Computed values

SrLuCuS3 (space group Cmcm), electrons | r2SCAN+SOC | maximum PF/τ at room temperature: 3.7 ×10¹⁰ W/(m K² s) | maximum PF/τ at 600 K: 11 ×10¹⁰ W/(m K² s) | maximum PF/τ at 900 K: 19 ×10¹⁰ W/(m K² s)
CaSb2F12 (space group P-1), electrons | r2SCAN+SOC | maximum PF/τ at room temperature: 3.8 ×10¹⁰ W/(m K² s) | maximum PF/τ at 600 K: 10 ×10¹⁰ W/(m K² s) | maximum PF/τ at 900 K: 16 ×10¹⁰ W/(m K² s)
monoclinic Ba2SrWO6 (space group C2/m), holes | r2SCAN+SOC | maximum PF/τ at room temperature: 13 ×10¹⁰ W/(m K² s) | maximum PF/τ at 600 K: 20 ×10¹⁰ W/(m K² s) | maximum PF/τ at 900 K: 25 ×10¹⁰ W/(m K² s)
CdSnP2 chalcopyrite, holes | r2SCAN+SOC (remark: The undoped crystal's own electrons and holes change the coefficient by 10 μV/K or more up to 10¹⁸ per cm³ at 900 K, and the second set's often at heavier doping and lower temperature too. Those values hang on the gap, and on giving electrons and holes the same relaxation time. r2SCAN usually makes a gap too narrow. HSE06 gives these bands a gap of 1.24 eV) | maximum PF/τ at room temperature: 12 ×10¹⁰ W/(m K² s) | maximum PF/τ at 600 K: 39 ×10¹⁰ W/(m K² s) | maximum PF/τ at 900 K: 69 ×10¹⁰ W/(m K² s)
alpha-Bi2O3 (space group P21/c), electrons as charge carriers | r2SCAN+SOC | maximum PF/τ at room temperature: 13 ×10¹⁰ W/(m K² s) | maximum PF/τ at 600 K: 27 ×10¹⁰ W/(m K² s) | maximum PF/τ at 900 K: 34 ×10¹⁰ W/(m K² s)
Ag2Ga2Se3S (space group C2), holes | HSE06+SOC | maximum PF/τ at room temperature: 11 ×10¹⁰ W/(m K² s) | maximum PF/τ at 600 K: 29 ×10¹⁰ W/(m K² s) | maximum PF/τ at 900 K: 41 ×10¹⁰ W/(m K² s)
nalipoite (NaLi2PO4), electrons as charge carriers | r2SCAN+SOC | maximum PF/τ at room temperature: 3.1 ×10¹⁰ W/(m K² s) | maximum PF/τ at 600 K: 8.8 ×10¹⁰ W/(m K² s) | maximum PF/τ at 900 K: 16 ×10¹⁰ W/(m K² s)
orthorhombic Ag2GeTe3 (space group Cmc21), electrons as charge carriers | HSE06+SOC | largest ratio of power factor to scattering time at room temperature with a thermopower of at least 100 μV/K in magnitude: 6.9 ×10¹⁰ W/(m K² s)